1. tetragonal Ta$_5$SnSi$_2$ (space group I4/mcm): r2SCAN crystal density 13.29 g/cm^3, formation energy ΔE$_{cp}$ relative to the most competing phases 18 meV atom⁻¹, cohesion energy 7.00 eV atom⁻¹, N(E$_F$) 0.42 per eV per atom